Computed values

formula & symmetry & theory & result \\
\hline
hexagonal K6BaO4 & P63mc & r2SCAN with spin–orbit coupling & valence spin splitting 0.00 meV; conduction spin splitting 0.00 meV \\
orthorhombic titanium nitride fluoride & Pmmn & r2SCAN with spin–orbit coupling & valence spin splitting 0.00 meV; valence spin splitting coefficient α 0.00 eV Å; conduction spin splitting 0.00 meV; conduction spin splitting coefficient α 0.00 eV Å \\
rhombohedral Y7RhBr12 & R-3 & r2SCAN with spin–orbit coupling & valence spin splitting 0.00 meV; valence spin splitting coefficient α 0.00 eV Å; conduction spin splitting 0.00 meV; conduction spin splitting coefficient α 0.00 eV Å \\
orthorhombic NaAgCaCl4 & Imma & r2SCAN with spin–orbit coupling & valence spin splitting 0.00 meV; valence spin splitting coefficient α 0.00 eV Å; conduction spin splitting 0.00 meV; conduction spin splitting coefficient α 0.00 eV Å \\
tetragonal LaTaS4 & I41/amd & r2SCAN with spin–orbit coupling & valence spin splitting 0.00 meV; valence spin splitting coefficient α 0.00 eV Å; conduction spin splitting 0.00 meV; conduction spin splitting coefficient α 0.00 eV Å \\
Cs6Au2H3Cl & C2/m & r2SCAN with spin–orbit coupling & valence spin splitting 0.00 meV; valence spin splitting coefficient α 0.00 eV Å; conduction spin splitting 0.00 meV; conduction spin splitting coefficient α 0.00 eV Å \\
monoclinic Mg5(CO3)4(OH)2·4H2O & P21/c & r2SCAN with spin–orbit coupling & valence spin splitting 0.00 meV; valence spin splitting coefficient α 0.00 eV Å; conduction spin splitting 0.00 meV; conduction spin splitting coefficient α 0.00 eV Å \\
PtS2 & Fd-3m & r2SCAN with spin–orbit coupling & valence spin splitting 0.00 meV; valence spin splitting coefficient α 0.00 eV Å; conduction spin splitting 0.00 meV; conduction spin splitting coefficient α 0.00 eV Å \\
rhombohedral cesium hexafluoroarsenate & R-3 & r2SCAN with spin–orbit coupling & valence spin splitting 0.00 meV; valence spin splitting coefficient α 0.00 eV Å; conduction spin splitting 0.00 meV; conduction spin splitting coefficient α 0.00 eV Å \\
monoclinic RbSrCdCl5 & C2/c & r2SCAN with spin–orbit coupling & valence spin splitting 0.00 meV; valence spin splitting coefficient α 0.00 eV Å; conduction spin splitting 0.00 meV; conduction spin splitting coefficient α 0.00 eV Å \\
monoclinic K6SBr2Cl2 & C2/m & r2SCAN with spin–orbit coupling & valence spin splitting 0.00 meV; valence spin splitting coefficient α 0.00 eV Å; conduction spin splitting 0.00 meV; conduction spin splitting coefficient α 0.00 eV Å \\
rhombohedral SbI3 & R-3 & r2SCAN with spin–orbit coupling & valence spin splitting 0.00 meV; valence spin splitting coefficient α 0.00 eV Å; conduction spin splitting 0.00 meV; conduction spin splitting coefficient α 0.00 eV Å \\
orthorhombic Ag2ScCl5 & Cmcm & r2SCAN with spin–orbit coupling & valence spin splitting 0.00 meV; valence spin splitting coefficient α 0.00 eV Å; conduction spin splitting 0.00 meV; conduction spin splitting coefficient α 0.00 eV Å \\
RhSnS & P21/c & r2SCAN with spin–orbit coupling & valence spin splitting 0.00 meV; valence spin splitting coefficient α 0.00 eV Å; conduction spin splitting 0.00 meV; conduction spin splitting coefficient α 0.00 eV Å \\
triclinic C14H17ClN2O3 & P-1 & r2SCAN with spin–orbit coupling & valence spin splitting 0.00 meV; valence spin splitting coefficient α 0.00 eV Å; conduction spin splitting 0.00 meV; conduction spin splitting coefficient α 0.00 eV Å \\
orthorhombic K2LiPS4 & Fddd & r2SCAN with spin–orbit coupling & valence spin splitting 0.00 meV; valence spin splitting coefficient α 0.00 eV Å; conduction spin splitting 0.00 meV; conduction spin splitting coefficient α 0.00 eV Å \\
orthorhombic C6H11N2O4P & C2221 & r2SCAN with spin–orbit coupling & valence spin splitting 1 meV; conduction spin splitting 0.00 meV \\
rhombohedral K4La3BiO8 & R-3m & r2SCAN with spin–orbit coupling & valence spin splitting 0.00 meV; valence spin splitting coefficient α 0.00 eV Å; conduction spin splitting 0.00 meV; conduction spin splitting coefficient α 0.00 eV Å \\
monoclinic Pa2SeBr8 & C2/m & r2SCAN with spin–orbit coupling & valence spin splitting 0.00 meV; valence spin splitting coefficient α 0.00 eV Å; conduction spin splitting 0.00 meV; conduction spin splitting coefficient α 0.00 eV Å \\
orthorhombic barium aluminate & Pnma & r2SCAN with spin–orbit coupling & valence spin splitting 0.00 meV; valence spin splitting coefficient α 0.00 eV Å; conduction spin splitting 0.00 meV; conduction spin splitting coefficient α 0.00 eV Å \\
monoclinic SrTi(PO4)2 & C2/m & r2SCAN with spin–orbit coupling & valence spin splitting 0.00 meV; valence spin splitting coefficient α 0.00 eV Å; conduction spin splitting 0.00 meV; conduction spin splitting coefficient α 0.00 eV Å \\
triclinic Sn2B2O5 & P1 & r2SCAN with spin–orbit coupling & valence spin splitting 7 meV; conduction spin splitting 0.00 meV; conduction spin splitting coefficient α 0.05 eV Å \\
monoclinic Rb2In2As2O & C2/m & r2SCAN with spin–orbit coupling & valence spin splitting 0.00 meV; valence spin splitting coefficient α 0.00 eV Å; conduction spin splitting 0.00 meV; conduction spin splitting coefficient α 0.00 eV Å \\
monoclinic CsRbNa2I4 & P2/m & r2SCAN with spin–orbit coupling & valence spin splitting 0.00 meV; valence spin splitting coefficient α 0.00 eV Å; conduction spin splitting 0.00 meV; conduction spin splitting coefficient α 0.00 eV Å \\